When RuCr2Pd [P4/mmm] is calculated with DFT (PBEsol), the formation energy is 0.27 eV per atom.

We ran DFT (PBEsol) on CoNi4Si10 [Immm] ((001) biaxial strain, ε = -2.4%) and found that its density of states within about 0.4 eV of the Fermi level is 0.212 states/eV per atom and its mean in-plane stress, positive in tension is -7.714 GPa.